With GGA-PBEsol, we obtain for the Co-on-Al substitutional defect at a CsCl-type NiAl Σ5 (210)[001] symmetric tilt CSL boundary (with 1.36 solute atoms per square nanometre) (remark: not checked against measurements) a segregation energy from the same sort of site in bulk NiAl (negative if bound) (most stable site) of -0.35 eV.